Within r²SCAN+rVV10 shifted to the HSE06 gap, Er(NO3)3 (space group P21/c, #14) (remark: 4f levels left out) is found to have a photon energy at which the direct absorption coefficient reaches 1 μm⁻¹ of 5.52 eV, a calculated onset–gap separation (E_onset − E_gap) of 0.17 eV, a photon energy at which the direct absorption coefficient reaches 10 μm⁻¹ of 6.15 eV, a direct absorption coefficient at 589 nm of 0.00 per μm and an ideal solar conversion efficiency of a 0.5 micron thick PV cell without phonon-assisted absorption of 0.0 %.
CoSnF6·6H2O (space group P-1, #2) was studied in r²SCAN+U+rVV10 shifted to the HSE06 gap, where its photon energy at which the direct absorption coefficient reaches 1 μm⁻¹ equals 6.12 eV, its calculated onset–gap separation (E_onset − E_gap) equals 1.96 eV, its photon energy at which the direct absorption coefficient reaches 10 μm⁻¹ equals 8.09 eV, its direct absorption coefficient at 589 nm equals 0.00 per μm and its ideal solar conversion efficiency of a 0.5 micron thick PV cell without phonon-assisted absorption equals 0.0 %.
Within r²SCAN shifted to the HSE06 gap, PbAl2O4 (space group Ama2, #40) is found to have a photon energy at which the direct absorption coefficient reaches 1 μm⁻¹ of 5.27 eV, a calculated onset–gap separation (E_onset − E_gap) of 0.01 eV, a photon energy at which the direct absorption coefficient reaches 10 μm⁻¹ of 5.59 eV, a direct absorption coefficient at 589 nm of 0.00 per μm and an ideal solar conversion efficiency of a 0.5 micron thick PV cell without phonon-assisted absorption of 0.0 %.
InGaS3 (space group P61) was studied in r²SCAN shifted to the HSE06 gap, where its photon energy at which the direct absorption coefficient reaches 1 μm⁻¹ equals 3.30 eV, its calculated onset–gap separation (E_onset − E_gap) equals 0.14 eV, its photon energy at which the direct absorption coefficient reaches 10 μm⁻¹ equals 3.85 eV, its direct absorption coefficient at 589 nm equals 0.00 per μm and its ideal solar conversion efficiency of a 0.5 micron thick PV cell without phonon-assisted absorption equals 2.3 %.
Within r²SCAN+U shifted to the HSE06 gap, K3CeCl6 (space group R-3, #148) is found to have a photon energy at which the direct absorption coefficient reaches 1 μm⁻¹ of 6.38 eV, a calculated onset–gap separation (E_onset − E_gap) of 1.55 eV, a photon energy at which the direct absorption coefficient reaches 10 μm⁻¹ of 7.97 eV, a direct absorption coefficient at 589 nm of 0.00 per μm and an ideal solar conversion efficiency of a 0.5 micron thick PV cell without phonon-assisted absorption of 0.0 %.
LiCmTi2O6 (space group Pmc21) was studied in r²SCAN shifted to the HSE06 gap, where its photon energy at which the direct absorption coefficient reaches 1 μm⁻¹ equals 4.36 eV, its calculated onset–gap separation (E_onset − E_gap) equals 0.17 eV, its photon energy at which the direct absorption coefficient reaches 10 μm⁻¹ equals 4.53 eV, its direct absorption coefficient at 589 nm equals 0.00 per μm and its ideal solar conversion efficiency of a 0.5 micron thick PV cell without phonon-assisted absorption equals 0.0 %.
CsRb2CeF6 (space group P21/c) was studied in r²SCAN+U shifted to the HSE06 gap, where its photon energy at which the direct absorption coefficient reaches 1 μm⁻¹ equals 5.34 eV, its calculated onset–gap separation (E_onset − E_gap) equals 1.76 eV, its photon energy at which the direct absorption coefficient reaches 10 μm⁻¹ equals 9.19 eV, its direct absorption coefficient at 589 nm equals 0.00 per μm and its ideal solar conversion efficiency of a 0.5 micron thick PV cell without phonon-assisted absorption equals 0.0 %.
CuCoF5 (space group C2/c, #15) was studied in r²SCAN+U shifted to the HSE06 gap, where its photon energy at which the direct absorption coefficient reaches 1 μm⁻¹ equals 3.86 eV, its calculated onset–gap separation (E_onset − E_gap) equals 0.09 eV, its photon energy at which the direct absorption coefficient reaches 10 μm⁻¹ equals 4.57 eV, its direct absorption coefficient at 589 nm equals 0.00 per μm and its ideal solar conversion efficiency of a 0.5 micron thick PV cell without phonon-assisted absorption equals 0.2 %.
Within r²SCAN+U shifted to the HSE06 gap, CsSrUBr6 (space group P-31c, #163) is found to have a photon energy at which the direct absorption coefficient reaches 1 μm⁻¹ of 3.32 eV, a calculated onset–gap separation (E_onset − E_gap) of 0.01 eV, a photon energy at which the direct absorption coefficient reaches 10 μm⁻¹ of 3.61 eV, a direct absorption coefficient at 589 nm of 0.00 per μm and an ideal solar conversion efficiency of a 0.5 micron thick PV cell without phonon-assisted absorption of 1.6 %.
Within r²SCAN shifted to the HSE06 gap, Li4Zn(PO4)2 (space group P21/c) is found to have a photon energy at which the direct absorption coefficient reaches 1 μm⁻¹ of 7.40 eV, a calculated onset–gap separation (E_onset − E_gap) of 0.57 eV, a photon energy at which the direct absorption coefficient reaches 10 μm⁻¹ of 8.05 eV, a direct absorption coefficient at 589 nm of 0.00 per μm and an ideal solar conversion efficiency of a 0.5 micron thick PV cell without phonon-assisted absorption of 0.0 %.
Tl2ZnBr4 (space group P21/m) was studied in r²SCAN+rVV10 shifted to the HSE06 gap, where its photon energy at which the direct absorption coefficient reaches 1 μm⁻¹ equals 4.33 eV, its calculated onset–gap separation (E_onset − E_gap) equals 0.18 eV, its photon energy at which the direct absorption coefficient reaches 10 μm⁻¹ equals 4.67 eV, its direct absorption coefficient at 589 nm equals 0.00 per μm and its ideal solar conversion efficiency of a 0.5 micron thick PV cell without phonon-assisted absorption equals 0.0 %.
TlCdSbCl6 (space group P312, #149) was studied in r²SCAN+rVV10 shifted to the HSE06 gap, where its photon energy at which the direct absorption coefficient reaches 1 μm⁻¹ equals 3.93 eV, its calculated onset–gap separation (E_onset − E_gap) equals 0.18 eV, its photon energy at which the direct absorption coefficient reaches 10 μm⁻¹ equals 4.05 eV, its direct absorption coefficient at 589 nm equals 0.00 per μm and its ideal solar conversion efficiency of a 0.5 micron thick PV cell without phonon-assisted absorption equals 0.1 %.
Within r²SCAN+rVV10 shifted to the HSE06 gap, C6H12N2O5S (space group P-1, #2) is found to have a photon energy at which the direct absorption coefficient reaches 1 μm⁻¹ of 4.56 eV, a calculated onset–gap separation (E_onset − E_gap) of 0.13 eV, a photon energy at which the direct absorption coefficient reaches 10 μm⁻¹ of 5.26 eV, a direct absorption coefficient at 589 nm of 0.00 per μm and an ideal solar conversion efficiency of a 0.5 micron thick PV cell without phonon-assisted absorption of 0.0 %.
Pr4O4(PO4)Cl (space group Pmn21, #31) was studied in r²SCAN shifted to the HSE06 gap (remark: 4f levels left out), where its photon energy at which the direct absorption coefficient reaches 1 μm⁻¹ equals 6.32 eV, its calculated onset–gap separation (E_onset − E_gap) equals 0.28 eV, its photon energy at which the direct absorption coefficient reaches 10 μm⁻¹ equals 6.60 eV, its direct absorption coefficient at 589 nm equals 0.00 per μm and its ideal solar conversion efficiency of a 0.5 micron thick PV cell without phonon-assisted absorption equals 0.0 %.
Within r²SCAN+U shifted to the HSE06 gap, La4FeGa3O12 (space group P-1, #2) is found to have a photon energy at which the direct absorption coefficient reaches 1 μm⁻¹ of 4.03 eV, a calculated onset–gap separation (E_onset − E_gap) of 0.24 eV, a photon energy at which the direct absorption coefficient reaches 10 μm⁻¹ of 4.64 eV, a direct absorption coefficient at 589 nm of 0.00 per μm and an ideal solar conversion efficiency of a 0.5 micron thick PV cell without phonon-assisted absorption of 0.0 %.
LiAlSi2O6·H2O (space group P1) was studied in r²SCAN shifted to the HSE06 gap, where its photon energy at which the direct absorption coefficient reaches 1 μm⁻¹ equals 7.91 eV, its calculated onset–gap separation (E_onset − E_gap) equals 1.08 eV, its photon energy at which the direct absorption coefficient reaches 10 μm⁻¹ equals 8.65 eV, its direct absorption coefficient at 589 nm equals 0.00 per μm and its ideal solar conversion efficiency of a 0.5 micron thick PV cell without phonon-assisted absorption equals 0.0 %.
MnP2O7 (space group P-1, #2) was studied in r²SCAN+U shifted to the HSE06 gap, where its photon energy at which the direct absorption coefficient reaches 1 μm⁻¹ equals 3.69 eV, its calculated onset–gap separation (E_onset − E_gap) equals 0.08 eV, its photon energy at which the direct absorption coefficient reaches 10 μm⁻¹ equals 3.81 eV, its direct absorption coefficient at 589 nm equals 0.00 per μm and its ideal solar conversion efficiency of a 0.5 micron thick PV cell without phonon-assisted absorption equals 0.6 %.
Cs3B3O4(OH)4·2H2O (space group Cmc21) was studied in r²SCAN shifted to the HSE06 gap, where its photon energy at which the direct absorption coefficient reaches 1 μm⁻¹ equals 6.89 eV, its calculated onset–gap separation (E_onset − E_gap) equals 0.78 eV, its photon energy at which the direct absorption coefficient reaches 10 μm⁻¹ equals 8.05 eV, its direct absorption coefficient at 589 nm equals 0.00 per μm and its ideal solar conversion efficiency of a 0.5 micron thick PV cell without phonon-assisted absorption equals 0.0 %.
Na3H2At (space group I4/mmm, #139) was studied in r²SCAN shifted to the HSE06 gap+SOC, where its photon energy at which the direct absorption coefficient reaches 1 μm⁻¹ equals 4.07 eV, its calculated onset–gap separation (E_onset − E_gap) equals 0.31 eV, its photon energy at which the direct absorption coefficient reaches 10 μm⁻¹ equals 4.20 eV, its direct absorption coefficient at 589 nm equals 0.00 per μm and its ideal solar conversion efficiency of a 0.5 micron thick PV cell without phonon-assisted absorption equals 0.0 %.
Pb9(ClO4)2F16 (space group R-3, #148) was studied in r²SCAN+rVV10 shifted to the HSE06 gap, where its photon energy at which the direct absorption coefficient reaches 1 μm⁻¹ equals 6.19 eV, its calculated onset–gap separation (E_onset − E_gap) equals 0.08 eV, its photon energy at which the direct absorption coefficient reaches 10 μm⁻¹ equals 6.34 eV, its direct absorption coefficient at 589 nm equals 0.00 per μm and its ideal solar conversion efficiency of a 0.5 micron thick PV cell without phonon-assisted absorption equals 0.0 %.
FeAsO4 (space group Imma, #74) was studied in r²SCAN+U shifted to the HSE06 gap, where its photon energy at which the direct absorption coefficient reaches 1 μm⁻¹ equals 3.72 eV, its calculated onset–gap separation (E_onset − E_gap) equals 0.13 eV, its photon energy at which the direct absorption coefficient reaches 10 μm⁻¹ equals 4.07 eV, its direct absorption coefficient at 589 nm equals 0.00 per μm and its ideal solar conversion efficiency of a 0.5 micron thick PV cell without phonon-assisted absorption equals 0.5 %.
Within r²SCAN shifted to the HSE06 gap, Cs3Rb2CeF9 (space group P-3m1, #164) is found to have a photon energy at which the direct absorption coefficient reaches 1 μm⁻¹ of 4.44 eV, a calculated onset–gap separation (E_onset − E_gap) of 0.63 eV, a photon energy at which the direct absorption coefficient reaches 10 μm⁻¹ of 6.11 eV, a direct absorption coefficient at 589 nm of 0.00 per μm and an ideal solar conversion efficiency of a 0.5 micron thick PV cell without phonon-assisted absorption of 0.0 %.
Rb2PaI5Br (space group I4mm, #107) was studied in r²SCAN+rVV10 shifted to the HSE06 gap, where its photon energy at which the direct absorption coefficient reaches 1 μm⁻¹ equals 4.22 eV, its calculated onset–gap separation (E_onset − E_gap) equals 0.99 eV, its photon energy at which the direct absorption coefficient reaches 10 μm⁻¹ equals 5.22 eV, its direct absorption coefficient at 589 nm equals 0.00 per μm and its ideal solar conversion efficiency of a 0.5 micron thick PV cell without phonon-assisted absorption equals 0.1 %.
KPbIF2 (space group Cmcm) was studied in r²SCAN shifted to the HSE06 gap, where its photon energy at which the direct absorption coefficient reaches 1 μm⁻¹ equals 4.58 eV, its calculated onset–gap separation (E_onset − E_gap) equals 0.42 eV, its photon energy at which the direct absorption coefficient reaches 10 μm⁻¹ equals 4.68 eV, its direct absorption coefficient at 589 nm equals 0.00 per μm and its ideal solar conversion efficiency of a 0.5 micron thick PV cell without phonon-assisted absorption equals 0.0 %.
BaAl2Se2S2 (space group Cccm, #66) was studied in r²SCAN+rVV10 shifted to the HSE06 gap, where its photon energy at which the direct absorption coefficient reaches 1 μm⁻¹ equals 4.67 eV, its calculated onset–gap separation (E_onset − E_gap) equals 0.34 eV, its photon energy at which the direct absorption coefficient reaches 10 μm⁻¹ equals 5.29 eV, its direct absorption coefficient at 589 nm equals 0.00 per μm and its ideal solar conversion efficiency of a 0.5 micron thick PV cell without phonon-assisted absorption equals 0.0 %.
RbPaAs2O6 (space group R-3, #148) was studied in r²SCAN shifted to the HSE06 gap, where its photon energy at which the direct absorption coefficient reaches 1 μm⁻¹ equals 4.69 eV, its calculated onset–gap separation (E_onset − E_gap) equals 0.35 eV, its photon energy at which the direct absorption coefficient reaches 10 μm⁻¹ equals 4.99 eV, its direct absorption coefficient at 589 nm equals 0.00 per μm and its ideal solar conversion efficiency of a 0.5 micron thick PV cell without phonon-assisted absorption equals 0.0 %.
Lu(OH)2Cl (space group Pnma, #62) was studied in r²SCAN+rVV10 shifted to the HSE06 gap, where its photon energy at which the direct absorption coefficient reaches 1 μm⁻¹ equals 6.98 eV, its calculated onset–gap separation (E_onset − E_gap) equals 0.57 eV, its photon energy at which the direct absorption coefficient reaches 10 μm⁻¹ equals 7.36 eV, its direct absorption coefficient at 589 nm equals 0.00 per μm and its ideal solar conversion efficiency of a 0.5 micron thick PV cell without phonon-assisted absorption equals 0.0 %.
Within r²SCAN shifted to the HSE06 gap, Na3Sc2InS6 (space group C2/m) is found to have a photon energy at which the direct absorption coefficient reaches 1 μm⁻¹ of 3.23 eV, a calculated onset–gap separation (E_onset − E_gap) of 0.47 eV, a photon energy at which the direct absorption coefficient reaches 10 μm⁻¹ of 3.35 eV, a direct absorption coefficient at 589 nm of 0.00 per μm and an ideal solar conversion efficiency of a 0.5 micron thick PV cell without phonon-assisted absorption of 2.3 %.
alpha-BiB3O6 was studied in r²SCAN shifted to the HSE06 gap+SOC, where its photon energy at which the direct absorption coefficient reaches 1 μm⁻¹ equals 5.15 eV, its calculated onset–gap separation (E_onset − E_gap) equals 0.28 eV, its photon energy at which the direct absorption coefficient reaches 10 μm⁻¹ equals 5.27 eV, its direct absorption coefficient at 589 nm equals 0.00 per μm and its ideal solar conversion efficiency of a 0.5 micron thick PV cell without phonon-assisted absorption equals 0.0 %.
Ba9Ca3La4Fe8O30 (space group P1, #1) was studied in r²SCAN+U shifted to the HSE06 gap, where its photon energy at which the direct absorption coefficient reaches 1 μm⁻¹ equals 4.00 eV, its calculated onset–gap separation (E_onset − E_gap) equals 0.22 eV, its photon energy at which the direct absorption coefficient reaches 10 μm⁻¹ equals 4.84 eV, its direct absorption coefficient at 589 nm equals 0.00 per μm and its ideal solar conversion efficiency of a 0.5 micron thick PV cell without phonon-assisted absorption equals 0.0 %.
Within r²SCAN shifted to the HSE06 gap, KYP2O7 (space group Cmcm, #63) is found to have a photon energy at which the direct absorption coefficient reaches 1 μm⁻¹ of 8.10 eV, a calculated onset–gap separation (E_onset − E_gap) of 0.99 eV, a photon energy at which the direct absorption coefficient reaches 10 μm⁻¹ of 8.31 eV, a direct absorption coefficient at 589 nm of 0.00 per μm and an ideal solar conversion efficiency of a 0.5 micron thick PV cell without phonon-assisted absorption of 0.0 %.
C14H9Cl2N (space group P-1, #2) was studied in r²SCAN+rVV10 shifted to the HSE06 gap, where its photon energy at which the direct absorption coefficient reaches 1 μm⁻¹ equals 3.44 eV, its calculated onset–gap separation (E_onset − E_gap) equals 0.11 eV, its photon energy at which the direct absorption coefficient reaches 10 μm⁻¹ equals 3.67 eV, its direct absorption coefficient at 589 nm equals 0.00 per μm and its ideal solar conversion efficiency of a 0.5 micron thick PV cell without phonon-assisted absorption equals 1.4 %.